Formula, Symmetry, Functional, Offset of the lowest direct gap above the band gap computed with DD-r²SCANH [eV]
SrO2, I4/mmm, DD-r2SCANH with spin-orbit coupling, 0.00
rhombohedral potassium bromate, #160, DD-r2SCANH with spin-orbit coupling, 0.00
monoclinic LiSb₃O₈, #14, DD-r2SCANH with spin-orbit coupling, 0.00
trigonal rubidium hexabromostannate(IV), #164, DD-r2SCANH with spin-orbit coupling, 0.05